compound; space group; system; theory; remark; result
h-BN; -; Mg(B) defect; HSE06 hybrid DFT; -; "charge-state transition level (+/0) referenced to the VBM 0.98 eV; charge-state transition level (+/0) under the CBM 4.57 eV; charge-state transition level (0/−) referenced to the VBM 1.85 eV; charge-state transition level (0/−) under the CBM 3.70 eV"
rhombohedral Sr₂RhRuO₆; R-3, No. 148; (10-11) surface, top layer half a layer of Rh, then O, from the bulk band edges; r2SCAN meta-GGA; -; VBM depth below vacuum 4.06 eV
PdSeO3; P21/m; Cl on O's site, site 4f at 0.3 0.54 0.29, in equilibrium with the phases into which the crystal would decompose; r²SCAN+rVV10 with HSE06 band edges; further charges may be stable; defect formation energy at mid-gap 2.00 eV
orthorhombic ordered W₀.₅Mo₀.₅Se₂; Cmm2, No. 35; Ni(W) defect; r²SCAN+rVV10 with HSE06 band edges; further charges may be stable; "number of unpaired spins in charge state +1 1; number of unpaired spins in charge state 0 0.00; number of unpaired spins in charge state -1 1; number of unpaired spins in charge state -3 1"